Task: estimate the r2SCAN+rVV10 result for the (001) facet of Nb3Se2 (space group No. 139).
Answer: WF 4.0 eV

Q: What does HSE06 give for Sm2Se2S (space group Pnma) (remark: 4f levels left out)?
A: The calculated direct band gap is 1.07 eV and the calculated band gap including spin-orbit coupling is 1.02 eV.

Task: estimate the PBEsol result for the (01-12) facet of Sc3SbTe2 (space group No. 166).
Answer: surface energy 0.7 J/m²

Q: What does r2SCAN+D4 give for Ta2Te (space group P4/nmm)?
A: The atomic volume is 22 A^3/atom.

Q: What does r2SCAN give for Zn2CdSe3 (space group No. 9)?
A: The atomic volume is 25 A^3/atom.

Task: estimate the r2SCAN result for K2AuSb (space group Cmcm).
Answer: mass density 4.85 g/cm3, energy relative to the most stable decomposition products -42 meV per atom and cohesive energy of the solid 2.54 eV atom⁻¹

Q: What does r2SCAN+rVV10 give for CoBa (space group No. 166)?
A: The magnetic moment per atom is 0.8 μB per atom.

Q: What does r2SCAN+rVV10 give for EuI3 (space group No. 63)?
A: The energy barrier for interlayer sliding is 4.26 meV/Å^2 and the interlayer sliding barrier (at the harder gap if there are two) is 4.26 meV/Å^2.

Q: What does r2SCAN give for NbTi8Al7N16 (space group No. 2)?
A: The atomic volume is 9 A^3/atom.

Task: estimate the r2SCAN result for Pd5BiAs (space group R-3) (no spin).
Answer: mass density 11.10 g/cm3, cohesive energy of the solid 3.83 eV atom⁻¹ and total DOS at the Fermi energy 0.585 per eV per atom

Q: What does r2SCAN+rVV10 give for Ba3Ti2O7 (space group I4/mmm)?
A: The atomic volume is 14 A^3/atom.

Task: estimate the r2SCAN result for SrAl3Si (space group I4mm).
Answer: heat of formation -0.3 eV atom⁻¹

Q: What does the study of adsorption in HSE06+D4 (starting from r2SCAN's structures) give for the (10-10) facet of wurtzite ZnO (space group No. 186) (remark: at this coverage)?
A: The H adsorption energy (HSE06+D4) is 0.366 eV.

Q: What does r2SCAN+U give for La4NiO8 (space group Cmmm)?
A: The atomic volume is 14 A^3/atom.

Q: What does r2SCAN give for Au3SnP7 (space group P21/m)?
A: The bulk modulus K is 94 GPa.

Q: What does r2SCAN+U give for Cu3SiO4 (space group I-42m)?
A: The mass density is 5.30 g/cm3 and the energy relative to the most stable decomposition products is 104 meV per atom.